Crystal	Space group	System	Method	Remark	Result
ZrRuN2	R-3m	+1% biaxial strain in the (0001) plane	GGA-PBE	-	lowest optical phonon at the zone centre (negative if imaginary) 109.8 cm⁻¹
scandium oxyfluoride (ScOF)	R3̄m, No. 166	-	GGA-PBEsol	without LO-TO splitting	top optical phonon 527 cm-1
TaW₂	I4/mmm, No. 139	-	LDA	-	volume 16 Å³/atom
LuCoSi₂O₇	Cmme, No. 67	-	PBE+U	-	volume 10 Å³/atom
CuSnO₂	P4mm, No. 99	-1.5% isotropic strain within the (001) plane	rev-vdW-DF2	doubtful	density of states within about 0.2 eV of the Fermi level 0.310 states/eV per atom; mean Fermi velocity 4.161 10⁵ m/s
Cu₂InGaO₄	P3̄m1, No. 164	+1.2% isotropic strain within the (0001) plane	HSE06	-	theoretical band gap 1.6 eV
Ga₂AlAs₂Sb	Imm2, No. 44	-1.5% strain applied along the [100] axis	LDA	-	theoretical band gap 0.4 eV
Tl3As5O9	P31m	-	BLYP	-	theoretical smallest direct gap 3.093 eV
MnFePd3Ni3	P-4m2	-0.5% biaxial strain in the (001) plane	GGA-PBEsol	-	density of states within about 0.2 eV of the Fermi level 0.683 states/eV per atom; spin polarisation near the Fermi level -39.32 %; largest spin moment on one atom 3.661 μB; energy relative to the unstrained cell 0.546 meV/atom; mean in-plane stress, positive in tension -1.261 GPa
STO (SrTiO₃)	P4mm, No. 99	-	AM05	-	energy relative to the Pm-3m structure -0.48 meV/atom
AuCuSn8	C222	+1.6% uniaxial strain along [010]	vdW-DF-cx	-	theoretical band gap 0.0 eV
SnBiInTe₄	-	2D form	HSE06@PBE	doubtful	ionization energy 5.0 eV